PBEsol gives RuSb in Pnma (remark: not checked against measurements) a combined area of the spin-up and spin-down Fermi surfaces of 25.9 Å⁻², an average carrier speed at the Fermi level of 3.22 ×10⁵ m/s and an electronic density of states at the Fermi energy, N(EF) of 1.19 states/(eV atom).
LAK on r2SCAN geometries gives an O atom (bonded to 2 In and 2 Ga; 3.05 Å from the defect) at an O vacancy (charge 0; the missing O was bonded to 3 In; nearest metals In at 1.7 Å, In at 1.9 Å, In at 2.0 Å, Zn at 3.1 Å and Zn at 3.4 Å) in InGaZnO4 (amorphous, low density, 4.75 g/cm³) (remark: such values missed their lab check; a learned potential made the glass; the sign means little, as η is near 1) a NQCC C_Q for ¹⁷O of 1.84 MHz.
r2SCAN on r2SCAN+rVV10 geometries gives an Al atom (bonded to H and 2 C, and to O of the surface) of intact adsorbed AlHMe2 on (101) face of alpha-cristobalite SiO2 carrying 4.9 hydroxyls per square nanometre as single silanols (0.61 nm⁻² coverage) a ground-state q_Bader(Al) of 2.29 e, a Bader atomic charge q(Al) in the core-hole final state, hole charge counted of 2.36 e and a number of electrons gained by the adsorbate on core-hole formation from Bader analysis, which overestimates the charge transfer of 0.16.
ωB97M-V//r2SCAN+rVV10 predicts that the reaction O-H* + MoO2Cl2 → O-MoO2Cl* + HCl at a full inhibitor layer of methanesulfonic acid (bound by MeSO3H + OH* → CH3SO3* + H2O; 3.6 per nm²), less one molecule per cell, on amorphous Al2O3 film surface with an areal OH density of 7.2/nm² (lateral cell area: 1.11 nm²) (remark: not checked against measurements; one patch of a glass that a learned potential made; the slab has a lower form) has a ΔETS (vs. separated reactants) of 0.12 eV, an activation barrier relative to the adsorbed state of 1.35 eV and an overall reaction energy, separated reactants to separated products of -0.06 eV.
transition-state theory on r2SCAN+rVV10 gives the reaction HfCl4 → HfCl3* + Cl* at a full inhibitor layer of butylamine (bound by BuNH2 → C4H10N* + ½ H2; 2.5 per nm²), less one molecule per cell, on bare Ru(0001) slab (1.57 nm² surface unit cell, gas-phase pressure of 10 Pa) (remark: not checked against measurements; with estimated vibrations) an Arrhenius activation energy referenced to the adsorbed state at 250 °C of 0.19 eV, a log10 of the pre-exponential factor for the reaction from the adsorbed state in s⁻¹ at 250 °C of 13.1, a log10 of the rate constant from the adsorbed state in s⁻¹ at 250 °C of 11.3, a log10 of the rate constant of the reverse reaction in s⁻¹ at 250 °C of 11.8 and a log10 of the forward rate per site in s⁻¹ at 250 °C, ignoring the reverse reaction of 4.1.
r²SCAN predicts that Ir in Fm-3m (in tension along [211], other stresses relaxed) (remark: past the first instability in r2SCAN) has a lowest vibrational frequency of a small supercell strained 7.5% in tension (rigid translations removed, imaginary shown as negative) of -1.17 THz and a lowest vibrational frequency of a small supercell strained 12.5% in tension (rigid translations removed, imaginary shown as negative) of -2.80 THz.
harmonic transition-state theory on RPBE//rev-vdW-DF2 predicts that the reaction Mo(N(CH3)2)4* → Mo(N(CH3)2)3* + N(CH3)2* on Mo(110) precovered with 11.4 H per nm² (simulation cell of 1.75 nm² in the surface plane) (remark: may be too fast, as any rise to the separated fragments isn't counted; the reactant is unbound in this method, so this means little) has a log10 of the rate constant of the forward reaction in s⁻¹ at 200 °C of 7.7, a log10 of the rate constant of the forward reaction in s⁻¹ at 300 °C of 8.5 and a log10 of the rate constant of the forward reaction in s⁻¹ at 400 °C of 9.0.
r2SCAN with HSE06 band edges predicts that Sn on Hf's site in monoclinic HfO2 in P21/c (remark: such peaks were too low in GaN) has a free-to-bound emission peak (radiative hole capture, initial q = -2) of 3.24 eV.
rev-vdW-DF2//r2SCAN+rVV10 predicts that Ti(OMe)4 adsorbed on Si(100)-(2×1), with one H on each dimer atom (not dissociated, surface concentration 0.85E14 cm-2) (remark: not checked against measurements; counts from the monomer, though the vapour can be largely dimers) has an adsorption energy, negative when adsorption is favourable of -0.48 eV.
r2SCAN-D4//ωB97X-D3(BJ) predicts that gaseous Mo(MeCp)2 (name: bis(methylcyclopentadienyl)molybdenum) (remark: the singlet is spin-contaminated, so the true gap is probably about twice this) has an electronic energy of the singlet state with respect to the triplet state of 0.29 eV.
r2SCAN+rVV10 predicts that gadolinium and scandium co-doped monoclinic ZrO2 (P21/c) on 6.25% and 6.25% of cation sites respectively, with 3.12% of O sites vacant for charge compensation (stress-free, Zr28Gd2Sc2O62 SQS supercell, one configuration) has a mean Born charge of gadolinium of 4.02 e, a mean Born charge of zirconium of 5.23 e, a mean Born charge of scandium of 3.91 e and a mean Born charge of oxygen of -2.62 e.
r2SCAN with semicore states gives a Ga atom (bonded to 4 O at 1.81 to 1.92 Å) in amorphous In-Ga-Zn oxide (In:Ga:Zn = 5:1:3) (defect-free, quenched sample 3) (remark: such values missed their lab check; a learned potential made the glass) a NQCC C_Q for Ga-71 of 18.3 MHz.
B2GP-PLYP-D3(BJ)//ωB97X-D3(BJ) predicts that the gas-phase dissociative ionization e⁻ + InMe3(PH3) → InMe3⁺ + PH3 + 2 e⁻ (remark: not checked against measurements) has a reaction threshold energy from thermochemistry at 0 K of 8.31 eV.
vdW-DF2 gives atomic F/Cu(110), clean surface (adsorbate density 0.93 nm^-2) (remark: the same calculation in r2SCAN+rVV10 missed its lab check) an adsorption energy, negative when adsorption is favourable of -4.17 eV and an adsorption energy using one-half the total energy of free F2 as the zero of -3.25 eV.